{"formula": "FeRhSe2", "sg": "No. 115", "xc": "r²SCAN+D3(BJ)", "density of states within about 0.2 eV of the Fermi level [states/eV per atom]": 0.408, "mean Fermi velocity [10⁵ m/s]": 4.234}
{"formula": "Mg3PdGa2Al3", "sg": "P-62m", "case": "(10-10) surface, 11.9 Å film", "xc": "GGA-PBEsol", "density of states within about 0.2 eV of the Fermi level [states/eV per atom]": 0.373}
{"formula": "SrAgZnSi2", "sg": "No. 119", "case": "(100) face, thickness t = 6.4 Å", "xc": "GGA-PBEsol", "density of states within about 0.2 eV of the Fermi level [states/eV per atom]": 0.454}
{"formula": "ZrNiCuSi2", "sg": "I-4m2", "xc": "HISS+SOC", "density of states within about 0.2 eV of the Fermi level [states/eV per atom]": 0.188}
{"formula": "HfZrTiTe6", "sg": "No. 8", "xc": "LDA", "density of states within about 0.2 eV of the Fermi level [states/eV per atom]": 0.370}
{"formula": "PdNiCu2", "sg": "No. 166", "xc": "GGA-PBEsol", "density of states within about 0.2 eV of the Fermi level [states/eV per atom]": 0.748, "mean Fermi velocity [10⁵ m/s]": 4.024, "shear modulus (Hill average) [GPa]": 75.62, "Young's modulus (Hill average) [GPa]": 200.5, "elastic constant C11 [GPa]": 319.6, "elastic constant C12 [GPa]": 132.2}
{"formula": "Fe3Pd5", "sg": "No. 123", "xc": "PBEsol+SOC", "density of states within about 0.2 eV of the Fermi level [states/eV per atom]": 0.699, "largest spin moment on one atom [μB]": 3.000, "largest orbital moment on one atom, in size [μB]": 0.065}
{"formula": "TaNbMoP3", "sg": "No. 38", "case": "(010) face, thickness t = 9.8 Å", "xc": "HSE", "remark": "doubtful: the cells may differ in a second way, such as a distortion that only some of them made, so their differences needn't come from the stated change", "density of states within about 0.2 eV of the Fermi level [states/eV per atom]": 0.395}
{"formula": "Mg2InN", "sg": "No. 194", "case": "(11-20) face, thickness t = 4.8 Å", "xc": "r²SCAN", "density of states within about 0.2 eV of the Fermi level [states/eV per atom]": 0.468}
{"formula": "Sn2AsTe", "sg": "No. 160", "xc": "GGA-PBEsol", "density of states within about 0.2 eV of the Fermi level [states/eV per atom]": 0.467, "mean Fermi velocity [10⁵ m/s]": 6.727, "shear modulus (Hill average) [GPa]": 18.90, "Young's modulus (Hill average) [GPa]": 49.88, "elastic constant C11 [GPa]": 71.46, "elastic constant C12 [GPa]": 37.30}
{"formula": "VCo4Al5", "sg": "No. 123", "case": "(110) face, thickness t = 7.9 Å", "xc": "SCAN+rVV10", "density of states within about 0.2 eV of the Fermi level [states/eV per atom]": 0.642}
{"formula": "TiIr", "case": "(010) film, about 8 Å thick ({110} on the underlying tetragonal axes)", "xc": "GGA-PBEsol", "density of states within about 0.2 eV of the Fermi level [states/eV per atom]": 1.017}
{"formula": "Ba2Y2Bi2S", "sg": "No. 139", "case": "(100) face, thickness t = 7.7 Å", "xc": "HSE", "density of states within about 0.2 eV of the Fermi level [states/eV per atom]": 0.524}
{"formula": "Sc2Ti2Sn2N", "sg": "I4/mmm", "case": "(001) surface, 14.7 Å film", "xc": "GGA-PBEsol", "density of states within about 0.2 eV of the Fermi level [states/eV per atom]": 0.715}
{"formula": "EuGa4", "sg": "No. 139", "case": "(100) face, thickness t = 6.5 Å", "xc": "HSE", "remark": "doubtful", "density of states within about 0.2 eV of the Fermi level [states/eV per atom]": 0.421, "spin polarisation near the Fermi level [%]": -8.69}
{"formula": "ScCuIn", "sg": "No. 189", "case": "(10-10) face, thickness t = 12.7 Å", "xc": "GGA-PBEsol", "density of states within about 0.2 eV of the Fermi level [states/eV per atom]": 0.609}
{"formula": "VRh3Ga2", "sg": "No. 123", "case": "(110) face, thickness t = 8.0 Å", "xc": "GGA-PBEsol", "density of states within about 0.2 eV of the Fermi level [states/eV per atom]": 0.665}
{"formula": "Fe2Co2Ni", "sg": "No. 160", "case": "(11-20) face, thickness t = 4.9 Å", "xc": "HSE12s", "density of states within about 0.2 eV of the Fermi level [states/eV per atom]": 0.245, "spin polarisation near the Fermi level [%]": 34.32, "largest spin moment on one atom [μB]": 3.509}
{"formula": "ThCo2P2", "sg": "P4/nmm", "xc": "r²SCAN", "density of states within about 0.2 eV of the Fermi level [states/eV per atom]": 0.292, "spin polarisation near the Fermi level [%]": 18.73, "largest spin moment on one atom [μB]": 0.851}
{"formula": "Sc3Ru3BP2", "sg": "No. 189", "xc": "r²SCAN+SOC", "density of states within about 0.2 eV of the Fermi level [states/eV per atom]": 0.207}
{"formula": "Ba3Pd2Zn4", "sg": "No. 12", "case": "(110) face, thickness t = 8.3 Å", "xc": "GGA-PBEsol", "density of states within about 0.2 eV of the Fermi level [states/eV per atom]": 0.622}
{"formula": "Au9Sn", "sg": "No. 12", "case": "(100) face, thickness t = 14.0 Å", "xc": "LDA", "remark": "doubtful", "density of states within about 0.2 eV of the Fermi level [states/eV per atom]": 0.264}
{"formula": "Ca3Ag2Zn", "sg": "P4/mmm", "case": "(110) surface, 5.1 Å film", "xc": "r²SCAN", "density of states within about 0.2 eV of the Fermi level [states/eV per atom]": 0.767}
{"formula": "BaMgZnGa2", "sg": "No. 119", "case": "(100) face, thickness t = 9.1 Å", "xc": "v2-sregTM", "density of states within about 0.2 eV of the Fermi level [states/eV per atom]": 0.564}
{"formula": "LaPdNiSb2", "sg": "P4/nmm", "case": "(100) surface, 4.6 Å film", "xc": "r²SCAN", "density of states within about 0.2 eV of the Fermi level [states/eV per atom]": 0.518}
{"formula": "Mo4Rh5Zn", "sg": "No. 123", "xc": "HSEsol", "density of states within about 0.2 eV of the Fermi level [states/eV per atom]": 0.419}
{"formula": "Ti2GaSi3", "sg": "No. 38", "case": "(010) face, thickness t = 5.3 Å", "xc": "GGA-PBEsol", "density of states within about 0.2 eV of the Fermi level [states/eV per atom]": 1.025}
{"formula": "Mn3Sb", "case": "(111) film, about 9 Å thick, with Fe for the outermost Mn", "xc": "HSE", "density of states within about 0.2 eV of the Fermi level [states/eV per atom]": 0.368, "spin polarisation near the Fermi level [%]": -36.98, "largest spin moment on one atom [μB]": 3.573}
{"formula": "TaW2Mo", "sg": "Imm2", "case": "(010) surface, 11.2 Å film", "xc": "vdW-DF3-opt1", "density of states within about 0.2 eV of the Fermi level [states/eV per atom]": 0.666}
{"formula": "Hf6AlAs2", "sg": "No. 189", "case": "(10-10) face, thickness t = 12.5 Å", "xc": "r²SCAN+SOC", "density of states within about 0.2 eV of the Fermi level [states/eV per atom]": 0.798}
{"formula": "Ca4Sn2N", "sg": "No. 141", "case": "(001) face, thickness t = 21.5 Å", "xc": "HSEsol", "density of states within about 0.2 eV of the Fermi level [states/eV per atom]": 0.412}
{"formula": "Ir3PtAl4", "sg": "No. 123", "case": "(110) face, thickness t = 8.2 Å", "xc": "r²SCAN+SOC", "density of states within about 0.2 eV of the Fermi level [states/eV per atom]": 0.476}